Calculated properties

When PdB2O4 in I-42d is calculated with r2SCAN, the largest ω_LO among the polar modes is 1181 cm-1.

We ran r2SCAN on wurtzite OZn in P6₃mc, hexagonal and found that its single-axis rms displacement u_rms (Zn, 298 K) is 0.087 angstrom and its single-axis rms displacement u_rms (O, 298 K) is 0.084 angstrom.

When hole carriers in monoclinic wolframite NbO₄Sc is calculated with HSE06 with spin–orbit coupling, the Seebeck coefficient S at T = 600 K and doping concentration 1e+18 cm⁻³ is 842 uV/K, the Seebeck coefficient S at T = 600 K and doping concentration 1e+19 cm⁻³ is 643 uV/K, the Seebeck coefficient S at T = 600 K and doping concentration 1e+20 cm⁻³ is 445 uV/K and the Seebeck coefficient S at T = 600 K and doping concentration 1e+21 cm⁻³ is 251 uV/K.

We ran r²SCAN with spin–orbit coupling on electrons in θ-TaN in P-6m2 (remark: The undoped crystal's own electrons and holes change the coefficient by 10 μV/K or more up to 10²⁰ per cm³ at 300 K, up to 10²⁰ at 600 K and up to 10²¹ at 900 K, and the second set's often at heavier doping and lower temperature too. Those values, of which some even have their sign reversed, hang on the overlap, and on giving electrons and holes the same relaxation time. r2SCAN can close a real gap. HSE06 gives these bands no gap) and found that its Seebeck coefficient S at T = 300 K and doping concentration 1e+18 cm⁻³ is 15 uV/K, its Seebeck coefficient S at T = 300 K and doping concentration 1e+19 cm⁻³ is 8 uV/K, its Seebeck coefficient S at T = 300 K and doping concentration 1e+20 cm⁻³ is -47 uV/K and its Seebeck coefficient S at T = 300 K and doping concentration 1e+21 cm⁻³ is -37 uV/K.

We ran r2SCAN on NaOsO3 in Pnma and found that its u_rms(O) along a at 298 K is 0.078 angstrom, its √⟨u_b²⟩ of O at 298 K is 0.078 angstrom and its rms displacement of O along c at 298 K is 0.076 angstrom.

When NbRhSn in F4̄3m, cubic is calculated with r2SCAN, the powder SHG coefficient is 147 pm/V, the largest nonlinear optical coefficient d with fundamental and second harmonic polarised in the same direction is 201 pm/V, the index of refraction is 4.656 and the nonlinear optical Miller delta δ_M is 0.017 pm/V.

We ran r²SCAN+U on CrKO₈S₂ in P3̄, trigonal and found that its V/N is 13.2 Å^3/atom.

We ran HSE06 with spin–orbit coupling on hole carriers in olivine-type CaGaO₄Y and found that its highest power factor normalised by the relaxation time at 300 K is 18 ×10¹⁰ W/(m K² s), its highest power factor normalised by the relaxation time at 600 K is 24 ×10¹⁰ W/(m K² s) and its highest power factor normalised by the relaxation time at 900 K is 25 ×10¹⁰ W/(m K² s).